{"compound": "F7 Pt1 Ti1", "space_group": "No. 2", "method": "r²SCAN+rVV10", "mass density [g cm⁻³]": 5.30, "E_hull (compound itself excluded from the hull) [meV/atom]": 62, "cohesive energy (E_coh) [eV/atom]": 4.49}
{"compound": "Mn1 Ta7 Ti4", "space_group": "No. 131", "method": "r2SCAN meta-GGA", "mass density [g cm⁻³]": 11.83, "E_hull (compound itself excluded from the hull) [meV/atom]": 85, "cohesive energy (E_coh) [eV/atom]": 6.41, "Fermi-level density of states [per eV per atom]": 1.10}
{"compound": "Al2 O3", "space_group": "No. 9", "method": "r2SCAN meta-GGA", "mass density [g cm⁻³]": 2.69, "E_hull (compound itself excluded from the hull) [meV/atom]": 151, "cohesive energy (E_coh) [eV/atom]": 6.30, "experiment": "Al2 O3 (corundum, R-3c): density = 3.98 g/cm³; Al2 O3 (phase not stated): cohesive energy = 730 kcal/mol, or 6.33 eV per atom"}
{"compound": "Ga3 Mo1 Zr1", "space_group": "No. 2", "method": "r2SCAN meta-GGA", "mass density [g cm⁻³]": 7.86, "E_hull (compound itself excluded from the hull) [meV/atom]": 82, "cohesive energy (E_coh) [eV/atom]": 4.34, "Fermi-level density of states [per eV per atom]": 0.36}
{"compound": "Cu1 Mg1 Zn3", "space_group": "No. 164", "method": "r2SCAN meta-GGA", "mass density [g cm⁻³]": 6.41, "E_hull (compound itself excluded from the hull) [meV/atom]": 37, "cohesive energy (E_coh) [eV/atom]": 2.13, "Fermi-level density of states [per eV per atom]": 0.22}
{"compound": "CoHfS3", "space_group": "R-3", "method": "r²SCAN+rVV10", "mass density [g cm⁻³]": 5.88, "E_hull (compound itself excluded from the hull) [meV/atom]": 105, "cohesive energy (E_coh) [eV/atom]": 5.36}
{"compound": "La1 O5 Ti1 Y1", "space_group": "No. 123", "method": "r2SCAN meta-GGA", "mass density [g cm⁻³]": 4.52, "E_hull (compound itself excluded from the hull) [meV/atom]": 202, "cohesive energy (E_coh) [eV/atom]": 6.88}
{"compound": "Ba1 O5 Sn1 Ti1", "space_group": "No. 55", "system": "without spin polarization", "method": "r2SCAN meta-GGA", "mass density [g cm⁻³]": 5.61, "cohesive energy (E_coh) [eV/atom]": 5.76}
{"compound": "Hf2Mn3Fe", "space_group": "R-3m", "method": "r2SCAN meta-GGA", "mass density [g cm⁻³]": 10.49, "E_hull (compound itself excluded from the hull) [meV/atom]": 72, "cohesive energy (E_coh) [eV/atom]": 4.65, "Fermi-level density of states [per eV per atom]": 0.86}
{"compound": "As3 Ba3 Rh1", "space_group": "No. 64", "method": "r2SCAN meta-GGA", "mass density [g cm⁻³]": 5.51, "E_hull (compound itself excluded from the hull) [meV/atom]": 144, "cohesive energy (E_coh) [eV/atom]": 3.94}
{"compound": "antiperovskite Co3ZnC", "method": "DFT (PBEsol)", "mass density [g cm⁻³]": 8.44, "E_hull (compound itself excluded from the hull) [meV/atom]": -36, "Fermi-level density of states [per eV per atom]": 0.63}
{"compound": "Cr2 Li2 Se5 Sr1", "space_group": "No. 143", "method": "r2SCAN meta-GGA", "mass density [g cm⁻³]": 4.64, "E_hull (compound itself excluded from the hull) [meV/atom]": 62, "cohesive energy (E_coh) [eV/atom]": 3.76}